Computed values

Ag₃NSeO₃ (0001) (R3c), outermost layer a half-occupied layer of Ag, subsurface 3 O by r2SCAN -> workfunction 5.94 eV
zinc-blende GaAs (F-43m), In on Ga's site next to S on As's site by r2SCAN -> ΔE relative to the closest pair (lowest found, q = +1, d = 4.7 Å) 0.17 eV
LaB3O6 (C2/c), interstitial B, in the growth that favours it most by r2SCAN with HSE06 band edges (remark: further charges may be stable) -> energy of formation for net charge +2 with the electron chemical potential at the VBM -2.45 eV, energy of formation for net charge +1 with the electron chemical potential at the VBM -0.20 eV, energy of formation for net charge 0 with the electron chemical potential at the VBM 4.80 eV, energy of formation for net charge -1 with the electron chemical potential at the VBM 8.29 eV, energy of formation for net charge -2 with the electron chemical potential at the VBM 14.16 eV, energy of formation for net charge -3 with the electron chemical potential at the VBM 20.24 eV
Zr8CN2 (C2/m) by r2SCAN -> atomic volume 18.0 A^3/atom